Simulation summary

- defect chalcopyrite ZnGa₂S₄, +1% uniaxial strain along [100], other dimensions held: r2SCAN mean distance to the nearest neighbour 2.296 Å, shortest distance from Ga to its first shell of neighbours 2.286 Å, longest distance from Ga to its first shell of neighbours 2.292 Å
- MgGeBr₆, two-dimensional structure: r2SCAN mean distance to the nearest neighbour 2.520 Å, height between the outermost atoms 2.927 Å, lattice constant a 6.564 Å, mean distance from the Mg site to its 6 nearest neighbours 2.657 Å
- LaTaO₄ [P2/c], on the lattice of YTaO4: PBE mean distance to the nearest neighbour 1.979 Å, mean distance from the La site to its 8 nearest neighbours 2.414 Å
- Sr₂HfTiO₆ [P4/m], +1.5% biaxial strain in the (001) plane, other dimensions held: PBE mean distance to the nearest neighbour 2.155 Å, shortest distance from Hf to its first shell of neighbours 2.043 Å, longest distance from Hf to its first shell of neighbours 2.099 Å
- TaWSSe₃ [P3m1], +1.5% biaxial strain in the (0001) plane, other dimensions held: PBE+D3(BJ) mean distance to the nearest neighbour 2.535 Å, shortest distance from W to its first shell of neighbours 2.447 Å, longest distance from W to its first shell of neighbours 2.563 Å
- Mo₂Al [I4/mmm], on the lattice of Cr2Al: r2SCAN mean distance to the nearest neighbour 2.498 Å, mean distance from the Mo site to its 4 nearest neighbours 2.478 Å
- SnSi₂CGe₂ [Imm2], +1.5% shear strain between [001] and [100]: PBEsol mean distance to the nearest neighbour 2.223 Å, shortest distance from Sn to its first shell of neighbours 2.262 Å, longest distance from Sn to its first shell of neighbours 2.262 Å
- MoN [P6₃/mmc], +5.4% shear strain between [1-100] and [0001]: PBE mean distance to the nearest neighbour 2.121 Å, shortest distance from Mo to its first shell of neighbours 2.095 Å, longest distance from Mo to its first shell of neighbours 2.279 Å
- Hf2TiS3Se3, sheet, +2% biaxial strain in its plane: PBE mean distance to the nearest neighbour 2.538 Å, height between the outermost atoms 2.929 Å, shortest distance from Ti to its first shell of neighbours 2.487 Å, longest distance from Ti to its first shell of neighbours 2.602 Å
- Y₂Sc₅InN₈ [Cmmm], +1.5% shear strain between [010] and [001]: r2SCAN mean distance to the nearest neighbour 2.283 Å, shortest distance from Y to its first shell of neighbours 2.325 Å, longest distance from Y to its first shell of neighbours 2.355 Å
- TiO₂ [Pca2₁], on the lattice of HfO2: PBEsol (remark: doubtful) mean distance to the nearest neighbour 1.872 Å, mean distance from the Ti site to its 7 nearest neighbours 2.140 Å
- HfNbTi₂O₈ [Pmmm], +2% biaxial strain in the (001) plane, other dimensions held: r2SCAN mean distance to the nearest neighbour 2.018 Å, shortest distance from O to its first shell of neighbours 1.981 Å, longest distance from O to its first shell of neighbours 2.121 Å
- MnB₂ [P6/mmm], +6.75% shear strain between [11-20] and [0001]: PBE (remark: not the ground state) mean distance to the nearest neighbour 1.881 Å, shortest distance from B to its first shell of neighbours 1.723 Å, longest distance from B to its first shell of neighbours 1.725 Å
- CaAl₂ [I4/mmm], on the lattice of CaCd2: PBEsol mean distance to the nearest neighbour 3.010 Å, mean distance from the Al site to its 13 nearest neighbours 3.282 Å
- GeSi₅ [C2/m], -4.5% uniaxial strain along [010], other dimensions held: LDA mean distance to the nearest neighbour 2.302 Å, shortest distance from Ge to its first shell of neighbours 2.324 Å, longest distance from Ge to its first shell of neighbours 2.369 Å
- CoNi4Si10 [C2/m], +1% biaxial strain in the (001) plane, other dimensions held: PBEsol mean distance to the nearest neighbour 2.322 Å, shortest distance from Ni to its first shell of neighbours 2.326 Å, longest distance from Ni to its first shell of neighbours 2.365 Å
- GeO2 [P6422], on the lattice of TiO2: PBEsol mean distance to the nearest neighbour 1.804 Å, mean distance from the Ge site to its 4 nearest neighbours 1.804 Å
- WRuO₄ [Cmmm], -3% biaxial strain in the (010) plane, other dimensions held: PBE mean distance to the nearest neighbour 1.939 Å, shortest distance from O to its first shell of neighbours 1.888 Å, longest distance from O to its first shell of neighbours 2.000 Å
- Nd2CuO4 [I4/mmm], +1.5% uniaxial strain along [001], other dimensions held: LDA mean distance to the nearest neighbour 2.133 Å, shortest distance from Cu to its first shell of neighbours 1.928 Å, longest distance from Cu to its first shell of neighbours 1.928 Å
- Al₂B₂N₃As [P6̄m2], on the lattice of Al2B2N3P: rVV10 mean distance to the nearest neighbour 1.862 Å, mean distance from the As site to its 3 nearest neighbours 1.862 Å
- SrPbCl4 [R-3m], +4.5% uniaxial strain along [11-20], other dimensions held: PBE mean distance to the nearest neighbour 3.059 Å, shortest distance from Cl to its first shell of neighbours 3.057 Å, longest distance from Cl to its first shell of neighbours 3.138 Å
- pre-perovskite PbTiO₃, +2% biaxial strain in the (110) plane, other dimensions held: PBEsol mean distance to the nearest neighbour 1.923 Å, shortest distance from Pb to its first shell of neighbours 2.228 Å, longest distance from Pb to its first shell of neighbours 2.617 Å
- MgCd₂SSe₂ [Imm2], -3.6% biaxial strain in the (001) plane, other dimensions held: PBE mean distance to the nearest neighbour 2.488 Å, shortest distance from Se to its first shell of neighbours 2.528 Å, longest distance from Se to its first shell of neighbours 2.609 Å
- ZrO2 [P42/nmc]: PBE (remark: doubtful) mean distance to the nearest neighbour 2.080 Å, mean distance from the Zr site to its 4 nearest neighbours 2.080 Å